PBEsol on HSE06 geometries run on Si (silicon), pair made of a substitutional B impurity and a Si interstitial, charge 0, spin 1/2, about Cs symmetry, nucleus: Si with 4 Si at 2.35 to 2.36 Å, 5.61 Å from the atom with the most spin, mean of 2 alike (remark: this charge is never the stable one) finished: Voronoi atomic spin population ρ = 0.020 electrons
DD-PBE0 on HSE06 geometries run on 4H-silicon carbide, pair made of As replacing Si and the Si vacancy, 4H polytype, charge -2, spin 1/2, on the quasi-cubic site of Si and the quasi-cubic site of Si, about C1 symmetry, nucleus: Si with 4 C at 1.83 to 1.90 Å, 1.83 Å from the atom with the most spin finished: Voronoi atomic spin population ρ = 0.007 electrons